Computed values

According to r2SCAN, Y2AuZn3Ga4 in C222 has a cell length a of 5.871 Å, a lattice parameter b of 5.873 Å and a cell parameter along the c axis of 10.62 Å.